First-principles data

r2SCAN molecular dynamics run on 2×1-reconstructed Si0.5Ge0.5(100) with one H on each dimer atom, modified by H-to-Cl replacement at 4.9 per nm², recoil ejection of Cl from the surface, Cl recoil perpendicular to and away from the surface, outermost site, 1 Cl–Ge surface bond, cell area 1.22 nm², 0 K (remark: not checked against measurements) finished: estimated asymptotic outward kinetic energy of Cl for an initial recoil energy of 3.997 eV = 0.09 eV, estimated asymptotic outward kinetic energy of Cl for an initial recoil energy of 5.309 eV = 1.54 eV
harmonic transition-state theory on RPBE//rev-vdW-DF2 run on CH3CH(CH3)OH* → CH3C(CH3)OH* + H* step on an Rh(111) slab with 2.5 Me-amd per nm² already adsorbed, 1.57 nm² cell, Me-amd: N,N'-dimethylacetamidinate (remark: may be too fast, as any rise to the separated fragments isn't counted; the reactant is unbound in this method, so this means little) finished: log10 of the forward rate constant in s⁻¹ at 200 °C = -5.4, log10 of the forward rate constant in s⁻¹ at 300 °C = -2.2, log10 of the forward rate constant in s⁻¹ at 400 °C = 0.0
LAK on r2SCAN geometries run on non-crystalline In-Ga oxide of metal composition In:Ga = 2:1, Ga atom (bonded to 4 O; 3.46 Å from the defect) at an O vacancy (charge +2; the missing O was bonded to 1 In and 2 Ga; nearest metals Ga at 2.6 Å, In at 2.7 Å, In at 2.9 Å, Ga at 2.9 Å and Ga at 3.5 Å) (remark: such values missed their lab check; a learned potential made the glass; includes a lasting rearrangement of the glass; the sign means little, as η is near 1) finished: gallium-71 quadrupolar coupling C_Q = -16.5 MHz
r2SCAN+rVV10 run on MgO(100) (clean surface), Cl atom (in Cl3Si; bonded to Si; Cl-Si 2.03 Å; one of 2 alike) of the adsorbed product of the step Si2Cl6 → SiCl3* + SiCl3* (SiCl3 = trichlorosilyl), coverage = 0.71/nm2 (remark: the product may have lower forms) finished: height above the topmost non-hydrogen atom of the adsorbate-free surface = 3.1 angstrom
r2SCAN+rVV10 run on (0001) surface of β-Si3N4 terminated by F (6.0 nm⁻²) and NH (6.0 nm⁻²), etch step (*N)2(*NH)SiF + H2O(g) → (*N)(*NH)SiF(OH) + *NH (H2O breaking the Si-N back bond (to *N)), 1.50 nm² surface cell finished: ΔZPE‡ (relative to the adsorbed state) = -0.04 eV, zero-point correction to the barrier measured from the separated reactants = 0.02 eV, ZPE(adsorbed reactant state) − ZPE(separated reactants) = 0.07 eV, change in zero-point energy from the separated reactants to the product = 0.13 eV
r2SCAN run on amorphous In-Ga oxide (In:Ga = 1:2), O atom (bonded to 1 In and 2 Ga; 2.41 Å from the defect) at an O vacancy with two H 3.5 and 4.1 Å away (charge 0; as two H on metals; the missing O was bonded to 1 In and 2 Ga; the metals nearest to the vacant site are Ga at 2.0 Å, In at 2.0 Å, Ga at 2.3 Å, In at 3.0 Å and In at 3.5 Å) (remark: such values missed their lab check; a learned potential made the glass) finished: ¹⁷O quadrupole coupling constant (C_Q) = 6.20 MHz, quadrupole asymmetry parameter η = 0.17
r2SCAN molecular dynamics run on rearranged form of bare monoclinic HfO2(001), then modified (O replaced by S: 2.8 per nm²), recoil ejection of HfS from the surface, kick along the outward normal to the group HfS as a whole with ligands that it shared with its neighbours, which has 4 Hf-O, 1 Hf-S and 1 S-Hf bonds to the surface and whose Hf lies 1.16 Å below the highest atom, 1.06 nm² cell at 0 K (remark: not checked against measurements; may be off, as the trajectory didn't conserve energy well; a weaker kick sends it skimming sideways, and might free it in the end; the threshold for a recoil of one of its atoms alone could be quite different) finished: minimum recoil energy for the Hf to leave as HfOS = 17.6 eV
PBEsol run on zinc-blende ZnS(110), with one H2S for each top Zn, a third of them split into SH and H, band of the bend of SH bonded to Zn (one mode per cell) at the reacting site before the step S-H* + HfCl4 → S-HfCl3* + HCl, 1.2 nm² cell (remark: not checked against measurements) finished: infrared intensity I_⊥ (per cell, field perpendicular to the surface plane) = 0.8 km/mol
r2SCAN run on amorphous form of Ga2O3, O atom (bonded to 3 Ga; 3.28 Å from the defect) at an O vacancy (charge 0; the missing O was bonded to 3 Ga; nearest metals Ga at 1.4 Å, Ga at 1.8 Å, Ga at 2.2 Å, Ga at 2.8 Å and Ga at 3.0 Å) (remark: not checked against measurements; a learned potential made the glass; with the core hole its sign may differ) finished: O 1s BE shift (initial state only) vs. mean O BE of the defect-free film = 0.51 eV, O 1s BE shift (initial state only, same atom, defective minus pristine) = 0.24 eV
r2SCAN+rVV10 run on amorphous SiO2 with a surface OH density of 4.1 nm⁻², etch step (*O)3SiF + CF4(g) → (*O)2SiF2 + *OCF3 (CF4 breaking the Si-O back bond), Si site, starting coordination 1 F (1.58 Å) + 3 O (1.60, 1.61, 1.63 Å), rupture of the 1.63 Å bond, lateral cell area 1.45 nm² (remark: one patch of a glass that a learned potential made; one site of one small amorphous model; the reference surface relaxed to a lower form; the surface is metastable, as it has a lower form) finished: Si-F distance at the transition state (a bond that the reaction forms) = 1.72 Å, O-C distance at the transition state (a bond that the reaction forms) = 2.59 Å, scissile F–C bond length in the transition structure = 2.50 angstrom, scissile Si–O bond length in the transition structure = 1.71 angstrom
ωB97X-D3(BJ) run on the gas-phase ligand exchange Ir(EtCp)(CO)2 + AlH3 → IrH(CO)2 + AlH2(EtCp) finished: ΔS_TS (298 K, 1 bar, singlet, step 1 of 2, vs. separated reactants) = -164.5 J/(mol K), change in zero-point energy from the free reactants to the transition state of step 1 of 2 on the singlet surface = 5.0 kJ mol⁻¹
PBE0-D3(BJ)/SMD//B3LYP-D4 run on aqueous reaction with reactants H2O and ZrF3(NH2) and products NH3 and ZrF3(OH), 1 M in pure H2O, no dissociation, no explicit solvent waters (remark: checked against only a few measurements) finished: Gibbs free energy of reaction at 25 °C = -69.6 kJ mol⁻¹
r2SCAN run on interstitial hydrogen in amorphous indium–gallium–tin–zinc oxide, In:Ga:Sn:Zn = 2:1:1:2, averaged over O sites coordinated by 1 In, 1 Sn and 2 Zn (remark: a learned potential made the glass; not checked against measurements) finished: energy referenced to the average over O sites, charge +1 = 0.04 eV
LAK on r2SCAN geometries run on a-In–Ga–Zn–O with cation ratio In:Ga:Zn = 3:2:1, Ga atom (bonded to 5 O; 3.65 Å from the defect) at an O vacancy holding one H (charge -1; as H on metal; the missing O was bonded to 2 In and 2 Ga; nearest metals Ga at 1.6 Å, In at 2.1 Å, Ga at 2.2 Å, In at 2.8 Å and Zn at 3.4 Å) (remark: such values missed their lab check; a learned potential made the glass; it may ionize in a larger cell; metals trap two of the electrons, and in HSE06 such forms are almost never as stable as charge +1; the sign means little, as η is near 1) finished: gallium-71 quadrupolar coupling C_Q = -6.3 MHz
r2SCAN ΔSCF on r2SCAN+rVV10 geometries run on hydroxyl-covered hexagonal La2O3(0001) bearing 10.0 OH groups per square nanometer, Cl atom (in Cl3Zr; bonded to Zr, and to La of the surface; accepting 2 H bonds from O; one of 2 alike) of the adsorbed product of the step O-H* + ZrCl4 → O-ZrCl3* + HCl, coverage = 0.83/nm2 (remark: not checked against measurements; one of several forms of this termination; the surface is metastable, as it has a lower form; the product may have lower forms) finished: Cl 2p3/2 BE shift, initial-state part (reference: Cl bonded to Zr in gas-phase ZrCl4) = -2.73 eV
LDA on r2SCAN+rVV10 geometries run on polar o-phase (Pca21) Hf0.5Zr0.5O2 (001) layer between two grounded Ir (001) contacts, 8 cation layers thick, ordered alloy, fcc Ir strained to match the film, abrupt interfaces, single domain, polarization relative to cubic fluorite (remark: the same calculation in r2SCAN+rVV10 missed its lab check; the electrode is strained by up to 7.4%; an electrode reconstructed; includes any change in the interface's bonding) finished: change in electron Schottky barrier height on polarization reversal (P away from minus toward the electrode) = -0.78 eV